Computed values

[r²SCAN+rVV10] La4PPtTe2 (No. 10): bulk resistivity times mean free path along the axis where the product is largest = 45.0 ×10⁻¹⁶ Ω m²